Simulation summary

[harmonic transition-state theory on r2SCAN+rVV10//rev-vdW-DF2] CH3C(C)CC(CH3)CHO* → CH3C(C)CC(CH3)CO* + H* on Ru(10-11) (remark: the same calculation in rev-vdW-DF2 missed its lab check on barriers): log10(k1/s⁻¹), forward step, T = 200 °C = 12.6, log10(k1/s⁻¹), forward step, T = 300 °C = 12.7, log10(k1/s⁻¹), forward step, T = 400 °C = 12.8, 300 °C reverse rate constant per site at unit coverages, log10(k/s⁻¹) = 6.9